Simulation summary

[RPBE on r2SCAN geometries] Re-for-Ti substitution in amorphous Ti₄₇N₃₃O₂₀, mean over sites (remark: not checked against measurements; a learned potential made the glass; the electronic state varies in some hops; sites were chosen for an easy hop of the host's atom): migration barrier into a neighboring Ti vacancy = 1.79 eV, ΔE_a vs Ti self-diffusion, vacancy hop (barrier difference − binding) = 0.87 eV